Simulation summary

Compound, Case, Method, Remark, Result
the aqueous cleavage of the Si-N bond of Si(NH2)2F-NHSiH3 (a cluster model of silicon nitride) by HF, "3 further explicit waters, etchant at 1 mol/L, an alternative to the lowest path found, associative path", LC-ωPBE-D3(BJ)/SMD//B3LYP-D4, this method missed its lab check; ωB97M-V's Si-N barriers are far below those from measured etch rates, "overall free-energy barrier ΔG‡ (25 °C, largest climb from the reactants or any earlier minimum) 76.3 kJ mol⁻¹"
cleavage of the Si–F bond in Si(OH)3-F by aqueous H3PO4, "1 M etchant, 3 more waters treated explicitly, associative channel, distinct from the lowest-lying path found", ωB97M-V/C-PCM//B3LYP-D4, this method missed its lab check, "overall free-energy barrier ΔG‡ (25 °C, largest climb from the reactants or any earlier minimum) 82.9 kJ mol⁻¹"
aqueous cleavage of the Si-Cl bond of Si(OSiH3)3-Cl (a cluster model of SiO2 with leftover Cl) by HF, "direct mechanism with no adduct intermediate, 3 additional explicit waters, etchant concentration 1 mol/L", PBE0-D3(BJ)/SMD//B3LYP-D4, this method missed its lab check, "overall free-energy barrier ΔG‡ (25 °C, largest climb from the reactants or any earlier minimum) 58.3 kJ mol⁻¹; log10 of the Eyring rate constant per bond (s⁻¹) at 25 °C and 1 M etchant 2.6"
oxidation of the SiGe model compound GeH(SiH3)F–H at the Ge–H bond with HO2⁻ in aqueous solution, "3 additional explicit water molecules, 1 M etchant, stepwise oxidation", ωB97M-V/SMD//B3LYP-D4, "this method missed its lab check; probably too high, as this functional overestimates saddles with a long O-O bond; ωB97M-V's barriers for Ge and SiGe are far above those from measured etch rates", "overall free-energy barrier ΔG‡ (25 °C, largest climb from the reactants or any earlier minimum) 122.6 kJ mol⁻¹; log10 of the Eyring rate constant per bond (s⁻¹) at 25 °C and 1 M etchant -8.7; log_10 of the second-order transition-state theory rate constant per bond in M⁻¹ s⁻¹ (25 °C, dilute limit) -5.3"
the aqueous cleavage of the Si-C bond of Si(OH)3-CH2SiH3 (a cluster model of SiC or SiCO) by water, "no further explicit waters, etchant at 1 mol/L, direct path with no adduct", r2SCAN-D4/SMD//B3LYP-D4, this method missed its lab check, "overall free-energy barrier ΔG‡ (25 °C, largest climb from the reactants or any earlier minimum) 187.2 kJ mol⁻¹; base-10 logarithm of the per-bond Eyring rate (s⁻¹) in neat water at 25 °C -20.0"
the aqueous cleavage of the Si-N bond of Si(NH2)F2-NH2 (a cluster model of silicon nitride) by water (helped by H3PO4), "3 further explicit waters, etchant at 1 mol/L, associative path", PBE0-D3(BJ)/SMD//B3LYP-D4, this method missed its lab check; ωB97M-V's Si-N barriers are far below those from measured etch rates, "overall free-energy barrier ΔG‡ (25 °C, largest climb from the reactants or any earlier minimum) 67.6 kJ mol⁻¹; log10 of the Eyring rate constant per bond (s⁻¹) at 25 °C and 1 M etchant 1.0"
aqueous oxidation of the Si-Si bond of SiH(OH)-SiH2 in the ring SiH(OH)(SiH2)3 (a cluster model of amorphous silicon) by HO2⁻, "3 additional explicit water molecules, 1 M etchant, stepwise oxidation", PBE0-D3(BJ)/SMD//B3LYP-D4, this method missed its lab check, "overall free-energy barrier ΔG‡ (25 °C, largest climb from the reactants or any earlier minimum) 30.7 kJ mol⁻¹; log10 of the Eyring rate constant per bond (s⁻¹) at 25 °C and 1 M etchant 7.4"
splitting of the silicon model compound Si(SiH3)(OH)2-SiH3 at the Si-Si bond by H3PO4 in water, "direct mechanism with no adduct intermediate, 3 additional explicit waters, etchant concentration 1 mol/L", PBE0-D3(BJ)/SMD//B3LYP-D4, this method missed its lab check, "overall free-energy barrier ΔG‡ (25 °C, largest climb from the reactants or any earlier minimum) 89.5 kJ mol⁻¹; log10 of the Eyring rate constant per bond (s⁻¹) at 25 °C and 1 M etchant -2.9"
oxidation by aqueous peracetic acid (PAA) of the Ge–Ge bond in germanium modeled as a GeH(GeH3)(OH)–GeH3 cluster, "3 additional explicit water molecules, 1 M etchant, stepwise oxidation", r2SCAN-D4/SMD//B3LYP-D4, this method missed its lab check; ωB97M-V's barriers for Ge and SiGe are far above those from measured etch rates, "overall free-energy barrier ΔG‡ (25 °C, largest climb from the reactants or any earlier minimum) 66.7 kJ mol⁻¹; log10 of the Eyring rate constant per bond (s⁻¹) at 25 °C and 1 M etchant 1.1"
"Si–O hydrolysis (cluster: Si(OH)3-OSi(OH)F2, model for: SiO2, reagent and solvent: water)", "associative pathway in pure water, 3 extra explicit H2O", ωB97M-V/SMD//B3LYP-D4, this method missed its lab check, "overall free-energy barrier ΔG‡ (25 °C, largest climb from the reactants or any earlier minimum) 67.9 kJ mol⁻¹; base-10 logarithm of the per-bond Eyring rate (s⁻¹) in neat water at 25 °C 0.9"
the aqueous cleavage of the Ge-H bond of Ge(SiH3)2(OH)-H (a cluster model of SiGe) by OH⁻, "3 further explicit waters, etchant at 1 mol/L, a second alternative to the lowest path found, direct path with no adduct", r2SCAN-D4/SMD//B3LYP-D4, this method missed its lab check; ωB97M-V's barriers for Ge and SiGe are far above those from measured etch rates, "overall free-energy barrier ΔG‡ (25 °C, largest climb from the reactants or any earlier minimum) 95.0 kJ mol⁻¹"
"aqueous cleavage of the Ga-O bond of Ga(OH)2(H2O)-OZn(OH)(H2O)2 (a cluster model of an oxide of In, Ga, Zn or Sn, such as IGZO or ITO) by acid hydrolysis with H3O⁺", "reactants plus 3 explicit H2O, etchant conc. 1 M, hydrolysis route", PBE0-D3(BJ)/SMD//B3LYP-D4, "this method missed its lab check; the metal has fewer neighbors than in many solids, so may react far more easily than its film; the metal may hold too few waters; ωB97M-V's barriers on metals are below measured ones; forms with a further bridge, which can be much lower, were left out", "overall free-energy barrier ΔG‡ (25 °C, largest climb from the reactants or any earlier minimum) 61.5 kJ mol⁻¹; log10 of the Eyring rate constant per bond (s⁻¹) at 25 °C and 1 M etchant 2.0"